First-principles data

Sc5Si2Sb in Fmmm, Ta(Sc) center (4-fold site), 1 out of 20
functional: DFT-PBEsol
mean density of states in a window of roughly ±0.4 eV centred on EF: 1.169 states/eV per atom

InAl3AsSb3 in Cm, (010) slab, t_film = 10.8 Å
functional: DFT-HSE06
surface energy γ: 0.5 J m⁻²